DFT results

rev-vdW-DF2 run on LiCdI3 [C2/m], +1.6% uniaxial strain along [100], other dimensions held finished: strain energy = 0.549 meV per atom, axial stress under uniaxial loading (tensile positive) = 0.296 GPa
MACE-MPA-0 (machine-learned potential) run on Au4AgCuAl2 [R-3m, No. 166], +6.75% shear, axes [11-20] and [1-100] finished: strain energy = 6.708 meV per atom, shear stress σ_s = 1.946 GPa